Calculations on HfTi3SiC2 (space group Cmcm) with DFT (LDA) (remark: doubtful: it includes the strain energy of another functional's geometry) yield an E_f of -0.84 eV atom⁻¹.